Computed values

PBEsol gives ordered Sc0.625Al0.125In0.25N (space group P2) (-0.75% biaxial strain parallel to (001)) an electron effective mass of 0.45 mₑ.